- Ti(CH3C(CH2)CH3)F3 adsorbed on Al-terminated γ-TiAl(110): rev-vdW-DF2 shortest bond from adsorbate Ti to surface Al 2.72 Å, shortest bond from adsorbate Ti to surface Ti 2.91 Å, shortest bond from adsorbate C to surface Al 2.20 Å, shortest bond from adsorbate F to surface Al 1.83 Å, longest Ti-C bond length within the adsorbate 2.38 Å, longest C-C bond length within the adsorbate 1.52 Å